Simulation summary

1. cubic Y2O3, Hf_Y–Hf_Y pair, charge -1, spin 1/2, on the Y site with 6 O at a mean 2.28 Å and the Y site with 6 O at a mean 2.28 Å, about C1 symmetry, nucleus: Y with 6 O at 2.27 to 2.39 Å, with the most spin: r2SCAN on HSE06 geometries net spin on the atom (in its Voronoi cell) 0.168 electrons
2. 4H-SiC, Mg_Si–N_C pair, 4H polytype, charge 0, spin 1/2, on the hexagonal site of C and the quasi-cubic site of Si, about C1 symmetry, nucleus: Si with 4 C at 1.85 to 1.88 Å, 1.85 Å from the atom with the most spin, mean of 2 alike: HSE06 net spin on the atom (in its Voronoi cell) 0.005 electrons, net s spin on the atom (in its PAW sphere) -0.003 electrons, net p spin on the atom (in its PAW sphere) -0.006 electrons, net d spin on the atom (in its PAW sphere) 0.011 electrons
3. zinc-blende GaP, O_P–H_i pair, charge +1, spin 1/2, about Cs symmetry, nucleus: P with 4 Ga at 2.33 to 2.36 Å, 2.33 Å from the atom with the most spin, mean of 2 alike: HSE06 (remark: this charge is never the stable one) net spin on the atom (in its Voronoi cell) 0.050 electrons, net s spin on the atom (in its PAW sphere) 0.003 electrons, net p spin on the atom (in its PAW sphere) 0.019 electrons, net d spin on the atom (in its PAW sphere) 0.004 electrons
4. m-ZrO2, Nb_Zr–Sr_Zr pair, charge -2, spin 1/2, about C1 symmetry, nucleus: Zr with 7 O at 1.99 to 2.31 Å, 3.92 Å from the atom with the most spin: PBEsol on HSE06 geometries net spin on the atom (in its Voronoi cell) 0.037 electrons
5. A-type La2O3, F_O–N_O pair, charge -1, spin 1/2, on the O site with 6 La at a mean 2.73 Å and the O site with 4 La at a mean 2.39 Å, about Cs symmetry, nucleus: La with 7 O at 2.36 to 2.90 Å, with the most spin, mean of 2 alike: r2SCAN on HSE06 geometries (remark: this charge is never the stable one; the defect's images may have set the spin's place) net spin on the atom (in its Voronoi cell) 0.099 electrons
6. c-Si, substitutional Au dopant neighboring a vanadium interstitial defect, charge +2, spin 1, about C2v symmetry, nucleus: Si with 4 Si at 2.34 to 2.42 Å and 1 V at 2.47 Å, 2.47 Å from the atom with the most spin, mean of 2 alike: HSE06 net spin on the atom (in its Voronoi cell) 0.016 electrons, net s spin on the atom (in its PAW sphere) -0.006 electrons, net p spin on the atom (in its PAW sphere) -0.018 electrons, net d spin on the atom (in its PAW sphere) 0.012 electrons
7. m-HfO2, Sn_Hf–Cu_i pair, charge 0, spin 1/2, about C1 symmetry, nucleus: Cu with 3 O at 1.97 to 2.03 Å, 1 Sn at 2.45 Å and 2 Hf at 2.75 Å, part of the defect, 2.45 Å from the atom with the most spin: PBEsol on HSE06 geometries (remark: this charge is never the stable one) net spin on the atom (in its Voronoi cell) 0.099 electrons
8. corundum (Al2O3), Ge_Al–Ge_Al pair, charge +1, spin 1/2, about C3 symmetry, nucleus: Al with 6 O at 1.83 to 2.00 Å, 3.4 Å from the atom with the most spin, mean of 3 alike: DD-PBE0 on HSE06 geometries (remark: this charge is never the stable one) net spin on the atom (in its Voronoi cell) 0.002 electrons
9. HfZrO4 (space group Pc), La on Zr's site next to Y on Hf's site, polar orthorhombic phase, Hf and Zr in alternate (001) planes, charge -1, spin 1/2, about C1 symmetry, nucleus: Zr with 7 O at 2.03 to 2.31 Å, 2.13 Å from the atom with the most spin: DD-PBE0 on HSE06 geometries (remark: this charge is never the stable one) net spin on the atom (in its Voronoi cell) -0.012 electrons
10. HfSiO4 (space group I41/amd), Al_Si–F_O pair, charge -1, spin 1/2, about Cs symmetry, nucleus: Si with 4 O at 1.60 to 1.63 Å, 3.6 Å from the atom with the most spin: DD-PBE0 on HSE06 geometries (remark: this charge is never the stable one) net spin on the atom (in its Voronoi cell) 0.009 electrons
11. argutite (GeO2), Tc_Ge, charge +1, spin 1, about C2h symmetry, nucleus: Tc with 6 O at 1.91 to 1.94 Å, part of the defect and with the most spin: r2SCAN on HSE06 geometries (remark: the ground state is unsure) net spin on the atom (in its Voronoi cell) 1.541 electrons
12. zinc-blende Si0.5Ge0.5 (space group F-43m), Co_i, an ordered alloy, charge +1, spin 1, about Td symmetry, nucleus: Ge with 4 Si at 2.40 Å, 4.86 Å from the atom with the most spin, mean of 4 alike: DD-PBE0 on HSE06 geometries net spin on the atom (in its Voronoi cell) -0.002 electrons
13. tetragonal rutile SnO2, Zn_Sn–H_i pair, charge 0, spin 1/2, about C1 symmetry, nucleus: Sn with 6 O at 2.05 to 2.08 Å, 4.85 Å from the atom with the most spin: PBEsol on HSE06 geometries net spin on the atom (in its Voronoi cell) 0.000 electrons
14. C (space group Fd-3m), S_C–S_C pair, charge +1, spin 1/2, about C2h symmetry, nucleus: C with 3 C at 1.47 to 1.55 Å and 1 S at 1.67 Å, 1.67 Å from the atom with the most spin, mean of 2 alike: r2SCAN on HSE06 geometries net spin on the atom (in its Voronoi cell) 0.004 electrons
15. zinc-blende GaAs, Sn_As, charge 0, spin 1/2, about C1 symmetry, nucleus: As with 4 Ga at 2.45 to 2.47 Å, 3.99 Å from the atom with the most spin: HSE06 (remark: probably depends on the cell's size; sensitive to the k-mesh) net spin on the atom (in its Voronoi cell) 0.044 electrons, net s spin on the atom (in its PAW sphere) 0.001 electrons, net p spin on the atom (in its PAW sphere) 0.026 electrons
16. beta-Si3N4 (space group P63/m), Si on N's site next to Ti on Si's site, charge 0, spin 1/2, on the N site with 3 Si at a mean 1.73 Å, about Cs symmetry, nucleus: Si with 4 N at 1.71 to 1.75 Å, 3.62 Å from the atom with the most spin, mean of 2 alike: PBEsol on HSE06 geometries net spin on the atom (in its Voronoi cell) 0.003 electrons
17. InGaZnO4 (space group P2/m), Re on Ga's site, Ga and Zn ordered in rows, charge +1, spin 3/2, about C1 symmetry, nucleus: In with 6 O at 2.13 to 2.25 Å, 3.7 Å from the atom with the most spin: PBEsol on HSE06 geometries net spin on the atom (in its Voronoi cell) 0.010 electrons
18. monoclinic Ga2O3, F_O–Zn_Ga pair, charge +1, spin 1/2, on the Ga site with 4 O at a mean 1.84 Å and the O site with 3 Ga at a mean 1.91 Å, about C1 symmetry, nucleus: Zn with 3 O at 1.86 to 1.96 Å and 1 F at 2.02 Å, part of the defect, 1.96 Å from the atom with the most spin: DD-PBE0 on HSE06 geometries net spin on the atom (in its Voronoi cell) 0.002 electrons
19. wurtzite AlN (space group P63mc), Mg_Al–H_i pair, charge +1, spin 1/2, about Cs symmetry, nucleus: Mg with 4 N at 1.98 to 2.23 Å, part of the defect, 2.23 Å from the atom with the most spin: PBEsol on HSE06 geometries net spin on the atom (in its Voronoi cell) 0.017 electrons
20. diamond-cubic Ge (space group Fd-3m), Sb_Ge–V_Ge pair, at the measured lattice, charge 0, spin 1/2, about Cs symmetry, nucleus: Ge with 3 Ge at 2.45 Å and 1 Sb at 2.66 Å, 6.06 Å from the atom with the most spin: HSE06 net spin on the atom (in its Voronoi cell) 0.032 electrons, net s spin on the atom (in its PAW sphere) 0.004 electrons, net p spin on the atom (in its PAW sphere) 0.015 electrons
21. bixbyite In2O3 (space group Ia-3), C_O–Ti_In pair, charge +2, spin 1/2, on the In site with 6 O at a mean 2.19 Å, about C1 symmetry, nucleus: C with 1 O at 1.37 Å, 1 Ti at 1.99 Å and 2 In at 2.40 to 2.46 Å, part of the defect and with the most spin: r2SCAN on HSE06 geometries net spin on the atom (in its Voronoi cell) 0.556 electrons
22. low quartz (SiO2), N_O–Li_i pair, charge -1, spin 1/2, about C1 symmetry, nucleus: Si with 4 O at 1.66 to 1.74 Å, with the most spin: DD-PBE0 on HSE06 geometries (remark: this charge is never the stable one) net spin on the atom (in its Voronoi cell) 0.518 electrons
23. wurtzite GaN (space group P63mc), F_N–In_Ga pair, charge +1, spin 1/2, about Cs symmetry, nucleus: Ga with 4 N at 1.93 to 1.95 Å, 3.26 Å from the atom with the most spin, mean of 2 alike: r2SCAN on HSE06 geometries (remark: this charge is never the stable one) net spin on the atom (in its Voronoi cell) 0.006 electrons